Calculations on cubic LiRh₂Ge in Fm3̄m (keeping the LiCu₂Ge lattice) with HSE06 yield a calculated band gap Eg of 0.00 eV.

Calculations on CaLaAgS3 in P21/m with PBEsol yield a lowest Γ-point phonon frequency excluding acoustic modes (imaginary reported as negative) of 56.76 cm⁻¹.